Calculated properties

At the transition-state theory on rev-vdW-DF2//r2SCAN+rVV10 level, the reaction GeH3SiH3(g) → GeH3* + SiH3* (dissociative adsorption) at the two atoms of one dimer (bare Ge and bare Ge) on otherwise hydrogen-terminated Ge(001) 2x1 surface (lateral cell area of 2.56 nm²) (remark: r2SCAN+rVV10 missed its lab check on barriers) shows a log10 of the gas-surface reaction rate in s⁻¹ per free site at a reactant gas pressure of 1 Torr and 300 °C of 0.0, a log10 of the gas-surface reaction rate in s⁻¹ per free site at a reactant gas pressure of 1 Torr and 400 °C of 0.2, a log10 of the gas-surface reaction rate in s⁻¹ per free site at a reactant gas pressure of 1 Torr and 500 °C of 0.3, a log10 k_ads→TS (k in s⁻¹) at 300 °C of 7.3, a log10 k_ads→TS (k in s⁻¹) at 400 °C of 8.1 and a log10 k_ads→TS (k in s⁻¹) at 500 °C of 8.6.

At the optB86b-vdW on r2SCAN geometries level, cobalt diffusing by the vacancy mechanism in IrAl (space group Pm-3m, #221) (substituting for Al, as a complex with a vacant Al site) (remark: the same calculation in r2SCAN missed its lab check) shows an Ea for diffusion at constant cv of 2.85 eV.

According to hybrid DFT (HSE06), interstitial-type O defect near the boundary of non-crystalline HfO2 on non-crystalline InGaZnO4 (distance 3.8 Å into a-HfO2 from interface 1, bonding: 3 Hf (q = +2), 1 Ga + 2 Hf + 1 In (q = -2)) (remark: one site in one model; the defect moves or rebonds away from this site; its depth differs with its charge; this method missed its lab check) has an E(0/-2) − EV, with EV of amorphous InGaZnO4 of 2.01 eV, an EC − Et (0/-2, a-InGaZnO4) of 0.61 eV, an E(0/-2) − EV, with EV of amorphous HfO2 of 1.70 eV and an EC − Et (0/-2, a-HfO2) of 3.85 eV.

At the DFT (PBEsol) level, the band of the Si-H stretch of SiH3 bonded to O (the 2nd highest in wavenumber of 3 such; one mode per cell) at the reacting site before the step O-SiH3* + H2O → O-SiH2(OH)* + H2 (earlier: SiH3(NiPr2) binds at O-H and loses NiPr2 as HNiPr2) on amorphous InGaZnO4 with 6.9 OH per nm² (1.2 nm² cell) (remark: such values missed their lab check in r2SCAN+rVV10; one small patch, and a learned potential made the glass) shows a ν̃_harm of 2115 cm-1.

At the rev-vdW-DF2 level, the reaction SiH2I2* → SiHI2* + H* on Si-terminated C54-TiSi2(111) precovered with 8.8 Si per nm² (1.36 nm² cell) (remark: this method missed its lab check on clean surfaces' barriers) shows a forward activation barrier from the adsorbed reactant of 0.80 eV, an Ea,rev (from separately adsorbed products) of 1.44 eV and an Ea,app (from the gas-phase reactant) of 0.25 eV.

According to r2SCAN on HSE06 geometries, the N_O–Si_Al center in theta-aluminium oxide (space group C2/m, #12) (charge +1, spin 1/2, on the Al site with 4 O at a mean 1.77 Å and the O site with 3 Al at a mean 1.79 Å, about C1 symmetry, nucleus: N with 1 Si at 1.72 Å and 2 Al at 1.86 to 1.97 Å, part of the defect and with the most spin) has a ¹⁴N nuclear quadrupole coupling constant of 4.81 MHz and a site spin magnetisation (Voronoi-cell integration) of 0.808 electrons.

At the DFT (r2SCAN) level, Mn-decorated (21-31) twin boundary in hcp Ru (lowest-energy site, one solute atom per 0.93 nm²) shows a shortest Mn-Ru distance from the solute of 2.37 Å, a Bader charge of solute Mn of 0.67 e, a μ_Hirshfeld(Mn solute) of 3.11 μ_B and a site volume of the Mn solute from Voronoi tessellation of 14.0 Å3.

According to rev-vdW-DF2, SiH3N(CH3)2 adsorbed on Si-terminated MnP-type RhSi(011) (axes b < a < c) precovered with 3.8 N(CH3)2 per nm² (lateral cell area: 1.58 nm²) (remark: an adsorbed state may be short-lived; it may split as it lands) has a net Bader charge of the adsorbate of -0.01 e, a work-function difference between the surface with and without the adsorbate of 0.04 eV and an ω_max of the adsorbate (harmonic) of 3006 cm-1.